[r²SCAN] rhombohedral ZnPdPr2O6 in R-3, rhombohedral: ΔE_f = -2.42 eV per atom
[r²SCAN+SOC] tetragonal BiIn2AgSe2 in I-4m2, tetragonal: ΔE_f = -0.32 eV per atom